Computed values

compound, symmetry, case, theory, calculated minimum direct energy gap [eV], measured
ordered CsNa0.5Li0.5ZnO2, Cm, -, HSE06, 3.522, -
CaGa2Se2Te2, C2, -, HSE06, 2.740, -
ZnO, P42/mnm, "+2.4% uniaxial strain along [001], other dimensions held", evGW0@r2SCAN, 2.705, unstrained ZnO (P63mc): band gap 3.35 eV (300 K)
half-Heusler NbRhSn, -, +1.5% uniaxial strain along [111], GW (G₀W₀@HSE06), 1.466, -